| Compound | Case | Method | Nearest-neighbour W–Te distance, charge state +2 [angstrom] | W displacement from the ideal lattice site, charge state +2 [angstrom] | Nearest-neighbour W–Te distance, charge state +1 [angstrom] | W displacement from the ideal lattice site, charge state +1 [angstrom] |
|---|---|---|---|---|---|---|
| CdTe | W atom occupying a Cd lattice site | HSE06 | 2.63 | 0.05 | 2.69 | 0.09 |